DFT results

## Li2Pd (space group P6/mmm)
PBEsol results
remark: not checked against measurements; the phonons aren't converged; the lattice has imaginary phonons at 295 K in one or more functionals
product ρλ of resistivity and mean free path (constant mean free path, along a): 20.3 ×10⁻¹⁶ Ω m²
product ρλ of resistivity and mean free path (constant mean free path, along c): 7.19 ×10⁻¹⁶ Ω m²
product ρλ of resistivity and mean free path (constant mean free path, averaged over directions): 12.6 ×10⁻¹⁶ Ω m²

## heavily boron-doped 3C-SiC (F-43m, doping concentration 3.0×10²¹ cm⁻³, 6.25% C-site substitution), neutral dopants on a regular lattice, r2SCAN cell of the dopant-free crystal, SOC off
LAK on r²SCAN geometries results
remark: not checked against measurements
number of free holes per dopant: 1

## clean (-111) face of HfO2 in the monoclinic phase, N atom (in C6H16NSi; bonded to 2 C and Si) of reacted SiH3(NiPr2) (split into C6H16NSi (on O) and H (on Hf)), adsorption density 0.76 nm⁻²
PBEsol ΔSCF on r²SCAN+rVV10 geometries results
remark: its lab check passed, but had no case like this; other products may be lower
core-level N 1s binding energy (from the vacuum level of the adsorbate-free surface, calibrated to one measured line): 403.73 eV

## AlF* on Ir(211), slab area 1.09 × 10⁻¹⁴ cm² per cell
r²SCAN+rVV10//rev-vdW-DF2 results
remark: not checked against measurements
mean adsorption energy per adsorbate (negative if bound) (16.4 per nm²): -4.03 eV